DFT results

At the GGA-PBE level, AuBe5-type ZrNi5 (F-43m) (-2.4% biaxial strain in the (111) plane, other dimensions held) shows a computed bandgap energy of 0.00 eV. Experiment gives unstrained ZrNi5 (AuBe5 type, F-43m) a band gap of 0 eV (a metal, no gap).
At the HSE level, YScO3 (P3m1) shows a computed bandgap energy of 5.23 eV. Experimentally, YScO3 (amorphous) has a band gap of 6.0 eV (film).
At the GFN1-xTB (tight binding) level, ordered Si0.5Ge0.5 (Pmma) (under biaxial strain of -2.4% in the (100) plane) shows a computed bandgap energy of 0.00 eV. In experiments on Si0.5Ge0.5 (alloy, amorphous), the optical gap is 1.45 eV (film, hydrogenated a-Si,Ge:H, about 50 at.% Ge, glow discharge, Tauc plot).
At the GGA-PBE level, ordered W0.25Mo0.75S0.5Te1.5 (Imm2) (-2.25% [100] uniaxial strain, lateral dimensions fixed) shows a computed bandgap energy of 0.26 eV.